Formula & Case & Method & Remark & Result \\
\hline
Rb_i in amorphous InGaZnO₄ & ε_F = E_g/2, referenced to the VBM & r2SCAN+rVV10 on r2SCAN geometries & not checked against measurements; a learned potential made the glass & most stable charge state 1 e \\
diamond(100)-(2×1), with one H on each dimer atom & band of the C-H stretch of CH bonded to three C (mixed with the motion of the slab's own bonds; 16 modes per cell), 1.0 nm² cell & r2SCAN+rVV10 & - & harmonic wavenumber of the band's lowest mode 3009 cm-1; harmonic wavenumber of the band's highest mode 3040 cm-1; harmonic wavenumber (as seen by a field normal to the surface) 3040 cm-1; harmonic wavenumber (as seen by a field parallel to the surface) 3013 cm-1 \\